At the r²SCAN level, Ti5Cu2Ga5 (C2/m) shows an incompressibility of 125 GPa. According to r2SCAN+rVV10, F2 O5 Sb4 (P21/c, #14) has an incompressibility of 24 GPa. At the r²SCAN level, Ga2 Mg1 Pd2 Sr1 (P-3m1, #164) shows an incompressibility of 70 GPa. According to r²SCAN, Ba1 Ca7 (Fm-3m, #225) has an incompressibility of 16 GPa.